According to r²SCAN with HSE06's shift, melt-quenched amorphous GeAsTeSe (atomic ratio Ge:As:Te:Se = 32:12:28:28) (remark: a learned potential made the glass) has a refractive index at 1550 nm of 3.355.
At the r²SCAN with HSE06's shift level, amorphous Ge50Si20Se30 (remark: a learned potential made the glass) shows a refractive index at 1550 nm of 3.775.